First-principles data

Formula & Space group & Theory & Formation energy [eV/atom] \\
\hline
ZrSc2Ir6Co3 & #12 & DFT (PBEsol) & -0.46 \\